[optB88-vdW//r²SCAN+rVV10] Si-CH3-terminated amorphous SiO2 (4.1 groups per nm²), reaction RuO4 → RuO4 (which only trades O with the surface, and is left with no bond to it), 1.45 nm² surface unit cell (remark: r2SCAN+rVV10 missed its lab check on barriers; a lower path may exist; a lower, reacted state exists; may include the release of crowding strain; one patch of a glass that a learned potential made; the saddle may be that of another motion; the slab may have a lower form): activation energy E_a referenced to the adsorbed state = 2.51 eV
[RPBE//r²SCAN+rVV10] 4H-polytype SiC, (0001) surface with bilayer steps, remaining dangling bonds terminated by H, reaction BH2* → BH* + H* (decomposition of an adsorbed fragment; the group's H moves to a surface C atom that is two bonds from its site) at two neighbouring atoms of a step's edge (C-BH2 and bare C), surface cell area 2.62 nm² (remark: r2SCAN+rVV10 missed its lab check on barriers): E_a = 0.75 eV
[r²SCAN+rVV10] Cu2O(100) surface bearing 5.6 bridging OH groups per nm², representing the native oxide of copper, reaction O-H* + AlMe2(OiPr) → O-AlMe(OiPr)* + CH4 (AlMe2(OiPr) = isopropoxodimethylaluminium), 1.43 nm² surface unit cell (remark: this method missed its lab check on barriers; includes a rearrangement of the surface): activation energy E_a referenced to the adsorbed state = 0.76 eV
[r²SCAN+rVV10] H-covered Si(110), reaction SiCl2(g) + H* → SiHCl2* (insertion in a surface bond) at a surface Si atom, 1.25 nm² cell (remark: not checked against measurements): E_a (relative to the adsorbed state) = 0.57 eV, ΔE_TS with reactants at infinite separation as reference = 0.05 eV, ΔE‡_rev = 1.97 eV, overall reaction barrier, maximum energy rise from any state to a subsequent state = 0.57 eV
[HSE06-D3(BJ)//r²SCAN+rVV10] a-Si3N4 with 4.3 NH2/nm² and 4.3 NH/nm², reaction [C11H19O2]* + Ru(EtCp)2 → EtCp* + [C11H19O2]Ru(EtCp) (Ru(EtCp)2 = bis(ethylcyclopentadienyl)ruthenium) at a full inhibitor layer of 2,2,6,6-tetramethyl-3,5-heptanedione (enol) (bound by Hthd + NH2* → C11H19O2* + NH3; 1.7 per nm²), less one molecule per cell,, 1.16 nm² surface unit cell (remark: not checked against measurements; crowded by its periodic images; from a constrained structure, not a true saddle; its edge-sharing tetrahedra may be unusually reactive; one patch of a glass that a learned potential made; the reference layer relaxed to a lower form; the slab has a lower form): activation energy E_a referenced to the adsorbed state = 7.76 eV
[r²SCAN+rVV10] hydroxylated monoclinic HfO2(-111), with 2.3 terminal OH and 2.3 bridging OH per nm², reaction O-H* + SiMe3(NEt2) → O-SiMe3* + HNEt2 (first ligand exchange), 1.31 nm² cell (remark: this method missed its lab check on barriers; a lower path may exist): E_a (relative to the adsorbed state) = 0.79 eV, ΔE_TS with reactants at infinite separation as reference = -0.27 eV, reverse barrier from the adsorbed products = 1.11 eV, ΔE‡_overall, largest rise from any state to a subsequent one, desorption step included = 0.79 eV
[r²SCAN+rVV10] bare α-Al2O3(0001), etch step CHF3(g) → CF2 (near the surface, with no covalent bond to it) + F (on 1 Al) + H (on 1 O) (CHF3 breaking its C-F bond), 1.37 nm² cell (remark: not checked against measurements): activation energy E_a, referenced to the adsorbed state = 0.61 eV, saddle-point energy relative to the separated reactants = -0.23 eV, activation barrier in the reverse direction = 0.03 eV
[RPBE//r²SCAN+rVV10] TiN(111), with a full layer of O in the places of the next N, and H on one O in three, carrying the product of Mo(CO)6 → Mo(CO)5* + CO, reaction Mo(CO)5* + H2 → Mo(CO)4(H2)* + CO, 0.93 nm² surface unit cell (remark: not checked against measurements; the ligand could probably leave far faster unaided; the precursor's own reaction is doubtful; the saddle may be that of another motion): activation energy E_a referenced to the adsorbed state = 1.12 eV, ΔE‡ relative to the separated reactants = 1.17 eV
[ωB97M-V//r²SCAN+rVV10 with a CCSD(T) cluster correction] otherwise H-covered Si(001)-2×1, reaction SnH4(g) → SnH3* + H* (dissociative adsorption; SnH3 goes to the Ge atom and H to the Si atom) at the two atoms of one dimer (bare Si and bare Ge), 2.36 nm² cell (remark: r2SCAN+rVV10 missed its lab check on barriers): E_a (relative to the adsorbed state) = 0.13 eV, ΔE_TS with reactants at infinite separation as reference = -0.55 eV, ΔE‡_rev = 2.08 eV, overall reaction barrier, maximum energy rise from any state to a subsequent state = 0.13 eV
[RPBE//r²SCAN+rVV10] bare Ru(0001), reaction Zr(NMe2)4 → C8H23N4Zr* + H* (by C-H scission; Zr(NMe2)4 = tetrakis(dimethylamido)zirconium), 1.01 nm² cell (remark: r2SCAN+rVV10 missed its lab check on barriers; crowded by its periodic images): activation energy E_a referenced to the adsorbed state = 0.48 eV, ΔE‡ relative to the separated reactants = 0.74 eV
[rev-vdW-DF2//r²SCAN+rVV10] Cl-passivated Ge(111), reaction SiH2(g) + Cl* → SiH2Cl* (insertion in a surface bond) at a surface Ge atom, surface cell area 1.25 nm² (remark: not checked against measurements; a barrierless path may exist; other bonds change too; the products lie above the transition state; the saddle covers only part of the step): E_act, measured from the start of the reaction coordinate = 1.00 eV